HSE run on KAg3HgC6N6 (P312) finished: calculated minimum vertical band gap = 3.849 eV
HSE run on BSiPN4 (R3) finished: calculated minimum vertical band gap = 6.133 eV